monoclinic SiGe [Cm, #8]; GGA-PBEsol; cell parameter a 13.03 Å; cell length b 3.930 Å; cell parameter along the c axis 6.805 Å
Ti4AlC2As [P-6m2]; r²SCAN; cell parameter a 3.125 Å; cell parameter along the c axis 12.88 Å
rhombohedral Ca2SiCO6 [R32, #155], Na_Ca defect, 12.5% Na; GGA-PBE; cell parameter a 5.291 Å; cell parameter along the c axis 17.06 Å; mean dopant-site bond length (CN = 6) 2.491 Å; relative change in volume per atom 1.493 %
tetragonal Ti2Ag [I4/mmm, #139]; LDA; cell parameter a 2.838 Å; cell parameter along the c axis 11.91 Å [experiment: a = 2.96, c = 11.85 Å (MoSi2 type (C11b), converted to the accepted unit cell)]
tetragonal MgZn4O5 [I-4, #82]; GGA-PBEsol; cell parameter a 7.207 Å; cell parameter along the c axis 4.559 Å
corundum-type In2S3, Mg_In defect, 1 in 12; GGA-PBE; cell parameter a 6.630 Å; cell parameter along the c axis 17.84 Å; mean dopant-site bond length (CN = 6) 2.612 Å; relative change in volume per atom -0.687 %
tetragonal MgZn4S5 [I-4, #82]; GGA-PBEsol; cell parameter a 8.559 Å; cell parameter along the c axis 5.421 Å; mass density 3.731 g cm⁻³; average nearest-neighbour interatomic distance 2.333 Å; closest atom–atom distance 2.322 Å
trigonal HfSnS4 [P3m1, #156], P_S defect (site 3 of 4), 6.25% P; PBE+D3(BJ); cell parameter a 3.626 Å; cell parameter along the c axis 11.68 Å; mean dopant-site bond length (CN = 3) 2.619 Å; relative change in volume per atom -0.275 %